DFT results

crystal, space group, case, theory, result
CaSb2F8, C2/m, "(20-1) surface, ending in F over F, from the bulk band edges", r²SCAN+rVV10, ionization energy 6.55 eV
V3Zn2(101) surface, I4/mmm, terminated by Zn over V, r2SCAN meta-GGA, tensile surface stress averaged over directions 0.7 N/m